* W (110), bare, reaction Mo(NMe2)4 → C8H23MoN4* + H* (by C-H scission; Mo(NMe2)4 = tetrakis(dimethylamido)molybdenum) at a full inhibitor layer of acetic acid (bound by AcOH → C2H3O2* + ½ H2; 7.4 per nm²), less one molecule per cell,, 1.48 nm² cell: r2SCAN+rVV10 (remark: an unconfirmed saddle; the inhibitors move aside, over an unknown barrier) Bader net atomic charge of the reacting W at the saddle point 0.21 e, Bader net atomic charge of the reacting C at the saddle point 0.53 e, Bader net atomic charge of the reacting H at the saddle point -0.30 e